First-principles data

formula  symmetry  method  ΔHf [eV atom⁻¹]
CuAu₄ZnAl₂  R3̄m  DFT-r2SCAN  -0.3
CaGe₂F₆  C2/c  DFT-r2SCAN  -2.9
AlSb3Se6  P21/m  r2SCAN+rVV10  -0.4
TlBH₄  F4̄3m  DFT-r2SCAN  -0.1